Simulation summary

crystal  case  theory  remark  activation energy [eV]  reverse barrier height with respect to the products in their adsorbed state [eV]  ΔE‡_overall, largest rise from any state to a subsequent one, desorption step included [eV]
amorphous SiO$_{2}$ with a surface OH concentration of 4.1 per nm²  reaction O-H* + O-SnCl3* → (O)2SnCl2* + HCl (later ligand exchange; following O-H* + SnCl4 → O-SnCl3* + HCl; the grafted Sn is bonded to one O and one OH of the surface), periodic surface cell, 1.45 nm²  HSE06-D3(BJ)//r2SCAN+rVV10  r2SCAN+rVV10 missed its lab check on barriers; one patch of a glass that a learned potential made  0.89  0.40  0.89